First-principles data

* Si2GeO6 [#21]: PBE (remark: doubtful: it includes the strain energy of another functional's geometry) energy of mixing from SiO2 and GeO2 in the P6222 structure 5.526 meV/atom